First-principles data

Formula  Symmetry  Case  Method  Electron affinity χ [eV]
BSbO4  I-4  (100) surface, 7.2 Å film  rSCAN  3.61
Rh2O3  R-3c, rhombohedral  (0001) surface, 7.0 Å thick  revPBE  4.40
cotunnite-type CaF2  -  (001) surface, 13.9 Å thick  PBEsol  1.13
CdHfCl6  R3, rhombohedral  isolated sheet, 1L  PBE+D3(BJ)  4.26